Computed values

Q: What does mBJ give for In₃P₂As (I-4m2)?
A: The me* is 0.09 m_e.

Q: What does DFT-r2SCAN give for cristobalite-type BAsO₄ (at a pressure of 3 GPa)?
A: The me* is 0.63 m_e.

Task: estimate the DFT-PBE result for O3-NaScO₂.
Answer: me* 1.14 m_e

Q: What does DFT-r2SCAN give for TiSi₃C₄ (P-4m2) (-2% isotropic strain within the (001) plane) (remark: doubtful)?
A: The me* is 0.78 m_e.

Task: estimate the DFT-r2SCAN result for MgZnO₂ (P3m1) (+4.5% [0001] uniaxial strain).
Answer: me* 0.28 m_e

Q: What does DFT-PBEsol give for YScGa₂N₄ (P4mm) (remark: doubtful)?
A: The me* is 0.26 m_e.

Task: estimate the DFT-PBE result for K₄IF₃ (Pm-3m).
Answer: me* 0.51 m_e

Task: estimate the DFT-PBEsol result for HfSiC₂ (R3m) (-2.4% isotropic strain within the (0001) plane) (remark: doubtful).
Answer: me* 0.61 m_e

Q: What does DFT-PBEsol give for NaCl-type SrTe (-1.2% isotropic strain within the (110) plane) (remark: doubtful)?
A: The me* is 0.33 m_e.

Task: estimate the DFT-r2SCAN result for zinc blende AlP (F-43m).
Answer: me* 0.32 m_e

Q: What does DFT-PBEsol give for CaCN2 (R-3m)?
A: The me* is 0.60 m_e.

Task: estimate the GLLB-SC result for ScCuS₂ (P3m1) (+1.6% [0001] uniaxial strain).
Answer: me* 0.78 m_e